Compound  Space group  Case  Theory  Largest spin moment on one atom [μB]
CsVSe2(001)  C2/c  thickness t = 5.3 Å  HSE06  1.939